Simulation summary

ZnInGaO4 (zinc indium gallium oxide) (R3m), Er-for-Zn substitution (Er_Zn), ordered model, charge +1, no free-carrier scattering, averaged over directions by PBEsol (partly with r2SCAN force constants) + T-matrix and Boltzmann transport (remark: the same calculation in r2SCAN missed its lab check on dopants that give free carriers; the defect's scattering is probably a little low; the real, disordered material conducts heat much less well) -> threshold defect concentration (lowering the lattice thermal conductivity at 300 K by 10%) 2.1e+19 cm⁻³, threshold defect concentration (lowering the lattice thermal conductivity at 300 K by 50%) 5.6e+20 cm⁻³
3C-CSi, La-for-Si substitution (La_Si), charge -1, no free-carrier scattering by HSE06 (partly with r2SCAN force constants) + T-matrix and Boltzmann transport (remark: the same calculation in r2SCAN missed its lab check on dopants that give free carriers; the defect's scattering is probably a little low; may not be converged in the phonon mesh; from a small supercell, whose images affect the defect strongly) -> threshold defect concentration (lowering the lattice thermal conductivity at 300 K by 10%) 2e+18 cm⁻³, threshold defect concentration (lowering the lattice thermal conductivity at 300 K by 50%) 3.5e+19 cm⁻³